Computed values

glassy As$_9$Se$_{91}$ was studied in r2SCAN+rVV10 (remark: a learned potential made the glass; this method failed its lab check; its conductivities tend to be low), where its Allen-Feldman thermal conductivity (100 K) equals 0.120 W/(m K), its Allen-Feldman thermal conductivity (150 K) equals 0.126 W/(m K), its Allen-Feldman thermal conductivity (200 K) equals 0.128 W/(m K), its Allen-Feldman thermal conductivity (250 K) equals 0.129 W/(m K), its Allen-Feldman thermal conductivity (400 K) equals 0.131 W/(m K) and its Allen-Feldman thermal conductivity (500 K) equals 0.131 W/(m K).

glassy Si$_{0.67}$H$_{0.25}$C$_{0.08}$ (2.216 g/cc) was studied in r2SCAN+rVV10 (remark: a learned potential made the glass; the alloy has partly unmixed; this method failed its lab check; its conductivities tend to be low), where its Allen-Feldman thermal conductivity (600 K) equals 0.683 W/(m K).

Within r2SCAN+rVV10, glassy Zr$_{0.58}$Hf$_{0.42}$O$_2$ (remark: a learned potential made the glass; this method failed its lab check; its conductivities tend to be low) is found to have a Allen-Feldman thermal conductivity (600 K) of 1.10 W/(m K).

glassy Ga$_9$Se$_{91}$ was studied in r2SCAN+rVV10 (remark: a learned potential made the glass; this method failed its lab check; its conductivities tend to be low), where its Allen-Feldman thermal conductivity (600 K) equals 0.140 W/(m K).

glassy Ge$_{27}$In$_{15}$Te$_{58}$ was studied in r2SCAN+rVV10 (remark: a learned potential made the glass; this method failed its lab check; its conductivities tend to be low), where its Allen-Feldman thermal conductivity (100 K) equals 0.136 W/(m K), its Allen-Feldman thermal conductivity (150 K) equals 0.142 W/(m K), its Allen-Feldman thermal conductivity (200 K) equals 0.144 W/(m K), its Allen-Feldman thermal conductivity (250 K) equals 0.145 W/(m K), its Allen-Feldman thermal conductivity (400 K) equals 0.147 W/(m K) and its Allen-Feldman thermal conductivity (500 K) equals 0.147 W/(m K).

Within r2SCAN+rVV10, glassy Ge$_{14}$Sb$_5$Te$_{81}$ (remark: a learned potential made the glass; this method failed its lab check; its conductivities tend to be low) is found to have a Allen-Feldman thermal conductivity (600 K) of 0.134 W/(m K).

Within r2SCAN+rVV10, glassy PbO-Ta$_2$O$_5$ (33.3 mol% Ta$_2$O$_5$, balance PbO) (remark: a learned potential made the glass; this method failed its lab check; its conductivities tend to be low) is found to have a Allen-Feldman thermal conductivity (100 K) of 0.248 W/(m K), a Allen-Feldman thermal conductivity (150 K) of 0.319 W/(m K), a Allen-Feldman thermal conductivity (200 K) of 0.371 W/(m K), a Allen-Feldman thermal conductivity (250 K) of 0.410 W/(m K), a Allen-Feldman thermal conductivity (400 K) of 0.474 W/(m K) and a Allen-Feldman thermal conductivity (500 K) of 0.494 W/(m K).

Within r2SCAN+rVV10, glassy MgO-Al$_2$O$_3$-SiO$_2$ (31.5 mol% SiO$_2$ and 21.2 mol% Al$_2$O$_3$, balance MgO) (remark: a learned potential made the glass; this method failed its lab check; its conductivities tend to be low) is found to have a Allen-Feldman thermal conductivity (600 K) of 1.51 W/(m K).

Within r2SCAN+rVV10, glassy SiO$_2$-Y$_2$O$_3$-La$_2$O$_3$-ZrO$_2$ (15.9 mol% Y$_2$O$_3$, 11.5 mol% La$_2$O$_3$ and 7.6 mol% ZrO$_2$, balance SiO$_2$) (remark: a learned potential made the glass; this method failed its lab check; its conductivities tend to be low) is found to have a Allen-Feldman thermal conductivity (100 K) of 0.380 W/(m K), a Allen-Feldman thermal conductivity (150 K) of 0.504 W/(m K), a Allen-Feldman thermal conductivity (200 K) of 0.587 W/(m K), a Allen-Feldman thermal conductivity (250 K) of 0.645 W/(m K), a Allen-Feldman thermal conductivity (400 K) of 0.744 W/(m K) and a Allen-Feldman thermal conductivity (500 K) of 0.778 W/(m K).

glassy Si$_{0.75}$Al$_{0.25}$O$_x$N$_y$ (N/(N+O) = 0.47) was studied in r2SCAN+rVV10 (remark: a learned potential made the glass; this method failed its lab check; its conductivities tend to be low), where its Allen-Feldman thermal conductivity (600 K) equals 1.52 W/(m K).

glassy Se$_{59}$Si$_{41}$ was studied in r2SCAN+rVV10 (remark: a learned potential made the glass; this method failed its lab check; its conductivities tend to be low), where its Allen-Feldman thermal conductivity (100 K) equals 0.141 W/(m K), its Allen-Feldman thermal conductivity (150 K) equals 0.159 W/(m K), its Allen-Feldman thermal conductivity (200 K) equals 0.171 W/(m K), its Allen-Feldman thermal conductivity (250 K) equals 0.177 W/(m K), its Allen-Feldman thermal conductivity (400 K) equals 0.187 W/(m K) and its Allen-Feldman thermal conductivity (500 K) equals 0.190 W/(m K).

amorphous Sn43Ga36In21 oxide was studied in r2SCAN+rVV10 (remark: a learned potential made the glass; this method failed its lab check; its conductivities tend to be low), where its Allen-Feldman thermal conductivity (100 K) equals 0.443 W/(m K), its Allen-Feldman thermal conductivity (150 K) equals 0.590 W/(m K), its Allen-Feldman thermal conductivity (200 K) equals 0.692 W/(m K), its Allen-Feldman thermal conductivity (250 K) equals 0.764 W/(m K), its Allen-Feldman thermal conductivity (400 K) equals 0.877 W/(m K) and its Allen-Feldman thermal conductivity (500 K) equals 0.912 W/(m K).

Within r2SCAN+rVV10, glassy Ta$_2$O$_5$-SiO$_2$-TiO$_2$-Ga$_2$O$_3$ (20.6 mol% SiO$_2$, 20.6 mol% TiO$_2$ and 4.8 mol% Ga$_2$O$_3$, balance Ta$_2$O$_5$) (remark: a learned potential made the glass; this method failed its lab check; its conductivities tend to be low) is found to have a Allen-Feldman thermal conductivity (100 K) of 0.350 W/(m K), a Allen-Feldman thermal conductivity (150 K) of 0.469 W/(m K), a Allen-Feldman thermal conductivity (200 K) of 0.555 W/(m K), a Allen-Feldman thermal conductivity (250 K) of 0.621 W/(m K), a Allen-Feldman thermal conductivity (400 K) of 0.739 W/(m K) and a Allen-Feldman thermal conductivity (500 K) of 0.780 W/(m K).

Within r2SCAN+rVV10, glassy Si$_{0.82}$Zr$_{0.18}$O$_x$N$_y$ (N/(N+O) = 0.67) (remark: a learned potential made the glass; this method failed its lab check; its conductivities tend to be low) is found to have a Allen-Feldman thermal conductivity (100 K) of 0.423 W/(m K), a Allen-Feldman thermal conductivity (150 K) of 0.651 W/(m K), a Allen-Feldman thermal conductivity (200 K) of 0.827 W/(m K), a Allen-Feldman thermal conductivity (250 K) of 0.960 W/(m K), a Allen-Feldman thermal conductivity (400 K) of 1.20 W/(m K) and a Allen-Feldman thermal conductivity (500 K) of 1.28 W/(m K).

Within r2SCAN+rVV10, glassy Ge$_{50}$S$_9$Se$_{24}$Te$_{17}$ (remark: a learned potential made the glass; this method failed its lab check; its conductivities tend to be low) is found to have a Allen-Feldman thermal conductivity (100 K) of 0.171 W/(m K), a Allen-Feldman thermal conductivity (150 K) of 0.183 W/(m K), a Allen-Feldman thermal conductivity (200 K) of 0.188 W/(m K), a Allen-Feldman thermal conductivity (250 K) of 0.190 W/(m K), a Allen-Feldman thermal conductivity (400 K) of 0.193 W/(m K) and a Allen-Feldman thermal conductivity (500 K) of 0.194 W/(m K).

glassy HfO$_2$-Sc$_2$O$_3$-Al$_2$O$_3$-La$_2$O$_3$ (15.5 mol% Sc$_2$O$_3$, 12.8 mol% Al$_2$O$_3$ and 6.8 mol% La$_2$O$_3$, balance HfO$_2$) was studied in r2SCAN+rVV10 (remark: a learned potential made the glass; this method failed its lab check; its conductivities tend to be low), where its Allen-Feldman thermal conductivity (100 K) equals 0.390 W/(m K), its Allen-Feldman thermal conductivity (150 K) equals 0.557 W/(m K), its Allen-Feldman thermal conductivity (200 K) equals 0.685 W/(m K), its Allen-Feldman thermal conductivity (250 K) equals 0.778 W/(m K), its Allen-Feldman thermal conductivity (400 K) equals 0.928 W/(m K) and its Allen-Feldman thermal conductivity (500 K) equals 0.975 W/(m K).

glassy Zn$_{0.63}$In$_{0.24}$Ga$_{0.13}$O$_{1.185}$ was studied in r2SCAN+rVV10 (remark: a learned potential made the glass; this method failed its lab check; its conductivities tend to be low), where its Allen-Feldman thermal conductivity (600 K) equals 0.847 W/(m K).

Within r2SCAN+rVV10, amorphous Ge10Si5S85 (remark: a learned potential made the glass; this method failed its lab check; its conductivities tend to be low) is found to have a Allen-Feldman thermal conductivity (100 K) of 0.138 W/(m K), a Allen-Feldman thermal conductivity (150 K) of 0.151 W/(m K), a Allen-Feldman thermal conductivity (200 K) of 0.157 W/(m K), a Allen-Feldman thermal conductivity (250 K) of 0.161 W/(m K), a Allen-Feldman thermal conductivity (400 K) of 0.165 W/(m K) and a Allen-Feldman thermal conductivity (500 K) of 0.166 W/(m K).

Within r2SCAN+rVV10, glassy Si$_{0.83}$Ba$_{0.17}$O$_{1.83}$ (remark: a learned potential made the glass; this method failed its lab check; its conductivities tend to be low) is found to have a Allen-Feldman thermal conductivity (100 K) of 0.360 W/(m K), a Allen-Feldman thermal conductivity (150 K) of 0.487 W/(m K), a Allen-Feldman thermal conductivity (200 K) of 0.578 W/(m K), a Allen-Feldman thermal conductivity (250 K) of 0.645 W/(m K), a Allen-Feldman thermal conductivity (400 K) of 0.767 W/(m K) and a Allen-Feldman thermal conductivity (500 K) of 0.813 W/(m K).

amorphous In77Sn17Ga6 oxide was studied in r2SCAN+rVV10 (remark: a learned potential made the glass; this method failed its lab check; its conductivities tend to be low), where its Allen-Feldman thermal conductivity (600 K) equals 0.903 W/(m K).

glassy La$_2$O$_3$-TeO$_2$ (29 mol% La$_2$O$_3$, balance TeO$_2$) was studied in r2SCAN+rVV10 (remark: a learned potential made the glass; this method failed its lab check; its conductivities tend to be low), where its Allen-Feldman thermal conductivity (100 K) equals 0.312 W/(m K), its Allen-Feldman thermal conductivity (150 K) equals 0.388 W/(m K), its Allen-Feldman thermal conductivity (200 K) equals 0.438 W/(m K), its Allen-Feldman thermal conductivity (250 K) equals 0.473 W/(m K), its Allen-Feldman thermal conductivity (400 K) equals 0.527 W/(m K) and its Allen-Feldman thermal conductivity (500 K) equals 0.544 W/(m K).

Within r2SCAN+rVV10, glassy TiO$_2$-Nb$_2$O$_5$-Sc$_2$O$_3$-ZrO$_2$ (13.8 mol% Nb$_2$O$_5$, 6 mol% Sc$_2$O$_3$ and 6 mol% ZrO$_2$, balance TiO$_2$) (remark: a learned potential made the glass; this method failed its lab check; its conductivities tend to be low) is found to have a Allen-Feldman thermal conductivity (600 K) of 1.31 W/(m K).

amorphous La39Hf32Al29 oxide was studied in r2SCAN+rVV10 (remark: a learned potential made the glass; this method failed its lab check; its conductivities tend to be low), where its Allen-Feldman thermal conductivity (600 K) equals 0.868 W/(m K).

Within r2SCAN+rVV10, glassy Al$_2$O$_3$-SiO$_2$-MgO-P$_2$O$_5$ (33.3 mol% MgO, 19.2 mol% Al$_2$O$_3$ and 9 mol% P$_2$O$_5$, balance SiO$_2$) (remark: a learned potential made the glass; this method failed its lab check; its conductivities tend to be low) is found to have a Allen-Feldman thermal conductivity (100 K) of 0.468 W/(m K), a Allen-Feldman thermal conductivity (150 K) of 0.675 W/(m K), a Allen-Feldman thermal conductivity (200 K) of 0.821 W/(m K), a Allen-Feldman thermal conductivity (250 K) of 0.924 W/(m K), a Allen-Feldman thermal conductivity (400 K) of 1.10 W/(m K) and a Allen-Feldman thermal conductivity (500 K) of 1.15 W/(m K).

Within r2SCAN+rVV10, glassy Hf$_{0.6}$La$_{0.4}$O$_x$N$_y$ (N/(N+O) = 0.46) (remark: a learned potential made the glass; this method failed its lab check; its conductivities tend to be low) is found to have a Allen-Feldman thermal conductivity (100 K) of 0.402 W/(m K), a Allen-Feldman thermal conductivity (150 K) of 0.525 W/(m K), a Allen-Feldman thermal conductivity (200 K) of 0.615 W/(m K), a Allen-Feldman thermal conductivity (250 K) of 0.678 W/(m K), a Allen-Feldman thermal conductivity (400 K) of 0.776 W/(m K) and a Allen-Feldman thermal conductivity (500 K) of 0.806 W/(m K).

Within r2SCAN+rVV10, glassy Al$_2$O$_3$-ZnO-In$_2$O$_3$ (29.9 mol% Al$_2$O$_3$ and 19.4 mol% In$_2$O$_3$, balance ZnO) (remark: a learned potential made the glass; this method failed its lab check; its conductivities tend to be low) is found to have a Allen-Feldman thermal conductivity (600 K) of 0.960 W/(m K).

Within r2SCAN+rVV10, glassy Na$_2$O/Al$_2$O$_3$-doped SiO$_2$ (11.1 mol% Na$_2$O and 5.8 mol% Al$_2$O$_3$) (remark: a learned potential made the glass; the cells have voids; this method failed its lab check; its conductivities tend to be low) is found to have a Allen-Feldman thermal conductivity (600 K) of 0.990 W/(m K).

Within r2SCAN+rVV10, amorphous Si59Zn23Y11Na7 oxide (remark: a learned potential made the glass; this method failed its lab check; its conductivities tend to be low) is found to have a Allen-Feldman thermal conductivity (100 K) of 0.379 W/(m K), a Allen-Feldman thermal conductivity (150 K) of 0.497 W/(m K), a Allen-Feldman thermal conductivity (200 K) of 0.575 W/(m K), a Allen-Feldman thermal conductivity (250 K) of 0.631 W/(m K), a Allen-Feldman thermal conductivity (400 K) of 0.731 W/(m K) and a Allen-Feldman thermal conductivity (500 K) of 0.768 W/(m K).

glassy La$_2$O$_3$-Nb$_2$O$_5$-ZrO$_2$-Bi$_2$O$_3$ (25 mol% La$_2$O$_3$, 21.9 mol% Nb$_2$O$_5$ and 9.4 mol% Bi$_2$O$_3$, balance ZrO$_2$) was studied in r2SCAN+rVV10 (remark: a learned potential made the glass; this method failed its lab check; its conductivities tend to be low), where its Allen-Feldman thermal conductivity (100 K) equals 0.383 W/(m K), its Allen-Feldman thermal conductivity (150 K) equals 0.523 W/(m K), its Allen-Feldman thermal conductivity (200 K) equals 0.624 W/(m K), its Allen-Feldman thermal conductivity (250 K) equals 0.695 W/(m K), its Allen-Feldman thermal conductivity (400 K) equals 0.807 W/(m K) and its Allen-Feldman thermal conductivity (500 K) equals 0.841 W/(m K).

Within r2SCAN+rVV10, amorphous Sb19Ge16Se43Te22 (remark: a learned potential made the glass; this method failed its lab check; its conductivities tend to be low) is found to have a Allen-Feldman thermal conductivity (100 K) of 0.128 W/(m K), a Allen-Feldman thermal conductivity (150 K) of 0.134 W/(m K), a Allen-Feldman thermal conductivity (200 K) of 0.137 W/(m K), a Allen-Feldman thermal conductivity (250 K) of 0.138 W/(m K), a Allen-Feldman thermal conductivity (400 K) of 0.139 W/(m K) and a Allen-Feldman thermal conductivity (500 K) of 0.140 W/(m K).

Within r2SCAN+rVV10, glassy Zn$_{0.63}$In$_{0.37}$O$_{1.185}$ (remark: a learned potential made the glass; this method failed its lab check; its conductivities tend to be low) is found to have a Allen-Feldman thermal conductivity (600 K) of 0.828 W/(m K).

Within r2SCAN+rVV10, amorphous As29Ge28Se43 (remark: a learned potential made the glass; this method failed its lab check; its conductivities tend to be low) is found to have a Allen-Feldman thermal conductivity (100 K) of 0.150 W/(m K), a Allen-Feldman thermal conductivity (150 K) of 0.161 W/(m K), a Allen-Feldman thermal conductivity (200 K) of 0.166 W/(m K), a Allen-Feldman thermal conductivity (250 K) of 0.168 W/(m K), a Allen-Feldman thermal conductivity (400 K) of 0.171 W/(m K) and a Allen-Feldman thermal conductivity (500 K) of 0.172 W/(m K).